DFT results

1. Ca1 S2 Sc1 (R-3m), neutral scandium vacancy defect (Vac_Sc), 28-atom cell, from the pure elements: DFT-PBEsol defect formation energy 2.11 eV
2. CaLa3Ti4O12 (Pm), neutral O vacancy (site 2 of 8), 40-atom cell, from the pure elements: DFT (r2SCAN) defect formation energy 6.59 eV
3. Hf1 Mo2 Si8 W1 (Cmmm), neutral hydrogen at an interstitial site (H_i), 24-atom cell, from the pure elements: DFT-PBEsol defect formation energy 0.34 eV
4. As1 Ga3 In2 Sb4 (Cm), neutral gallium vacancy defect (Vac_Ga) (site 3 of 3), 30-atom cell, from the pure elements: DFT (LDA) (remark: doubtful: it includes the strain energy of another functional's geometry) defect formation energy 2.33 eV
5. Cd3 Te8 Zn5 (R3m), neutral cadmium on the zinc site (Cd_Zn) (site 5 of 5), 48-atom cell, from the pure elements: PET-OMat-S+D3(BJ) (machine-learned potential) defect formation energy 0.04 eV
6. Cr2 Hf2 N5 Ti1 (R-3m), neutral titanium vacancy defect (Vac_Ti), 40-atom cell, from the pure elements: DFT (r2SCAN) defect formation energy 2.44 eV
7. Al3 Ir1 Ni1 Rh1 Zr3 (P3), neutral zirconium on the aluminum site (Zr_Al), 27-atom cell, from the pure elements: hybrid DFT (HSE06) (remark: doubtful: it includes the strain energy of another functional's geometry) defect formation energy 1.59 eV
8. Cu2 Mg1 Rh1 (P4/mmm), neutral nitrogen at an interstitial site (N_i), 32-atom cell, from the pure elements: OFR2 (remark: doubtful: it includes the strain energy of another functional's geometry) defect formation energy 0.14 eV
9. Au1 Ni4 Sc1 (F-43m), neutral gold on the nickel site (Au_Ni), 24-atom cell, from the pure elements: OFR2 (remark: doubtful: it includes the strain energy of another functional's geometry) defect formation energy 0.18 eV
10. S5 Se3 Zn8 (Pmm2), neutral selenium vacancy defect (Vac_Se) (site 2 of 2), 32-atom cell, from the pure elements: hybrid DFT (HSE06) defect formation energy 3.71 eV
11. As2 Ni1 Rb2 (Cmcm), neutral rubidium vacancy defect (Vac_Rb) (16-fold site), 30-atom cell, from the pure elements: DFT-PBEsol defect formation energy 1.01 eV
12. Fe1 O6 Pb2 Ta1 (Amm2), neutral oxygen vacancy defect (Vac_O) (next to 2 Ta), 30-atom cell, from the pure elements: DFT (r2SCAN) (remark: not the ground state) defect formation energy 4.97 eV
13. In3 Mg12 Rh1 (P4/mmm), neutral hydrogen at an interstitial site (H_i), 32-atom cell, from the pure elements: vdW-DF-cx (remark: doubtful: it includes the strain energy of another functional's geometry) defect formation energy -0.09 eV
14. Cu1 Rh1 V6 (Pm-3), neutral oxygen at an interstitial site (O_i), 32-atom cell, from the pure elements: DFT (r2SCAN) defect formation energy -1.63 eV
15. Cu1 Ga4 Rh3 Sr2 (P-4m2), neutral hydrogen at an interstitial site (H_i), 30-atom cell, from the pure elements: vdW-DF-cx (remark: doubtful: it includes the strain energy of another functional's geometry) defect formation energy -0.02 eV
16. Ag1 Ga7 (Fm-3m), neutral gallium self-interstitial (Ga_i), 32-atom cell, Ag-rich: DFT-PBEsol (remark: doubtful: the cell, or its vacuum, may be too small for this result) defect formation energy 0.75 eV
17. La2ScGe2 (P4/mbm), neutral La interstitial, 30-atom cell, from the pure elements: DFT (r2SCAN) defect formation energy 3.42 eV
18. C1 S1 Y2 (R-3m), neutral yttrium vacancy defect (Vac_Y), 28-atom cell, from the pure elements: DFT (r2SCAN) defect formation energy 7.51 eV
19. Cd5 Hg1 Mg1 Te7 (P1), neutral magnesium on the cadmium site (Mg_Cd) (site 2 of 5), 28-atom cell, from the pure elements: PET-OMat-S (machine-learned potential) defect formation energy -0.83 eV
20. MgSn4Te5 (C2/m), neutral Te vacancy (site 2 of 3), 30-atom cell, from the pure elements: vdW-DF (remark: doubtful: it includes the strain energy of another functional's geometry) defect formation energy 1.83 eV
21. Na1 P2 S6 Y1 (P-1), neutral sulfur vacancy defect (Vac_S) (site 3 of 6), 40-atom cell, from the pure elements: MACE-MPA-0 (machine-learned potential) defect formation energy 1.22 eV
22. Ge1 Si8 Sn1 (P1), neutral germanium on the silicon site (Ge_Si) (site 6 of 8), 30-atom cell, from the pure elements: vdW-DF-cx (remark: doubtful: it includes the strain energy of another functional's geometry) defect formation energy 0.07 eV
23. As2 Ga4 In3 Sb5 (P1), neutral antimony vacancy defect (Vac_Sb) (site 4 of 5), 28-atom cell, from the pure elements: TM (remark: doubtful: it includes the strain energy of another functional's geometry) defect formation energy 2.43 eV
24. Ag3 S3 Se1 V1 (R3m), neutral vanadium self-interstitial, 32-atom cell, from the pure elements: DFT (r2SCAN) (remark: doubtful: it includes the strain energy of another functional's geometry) defect formation energy 0.53 eV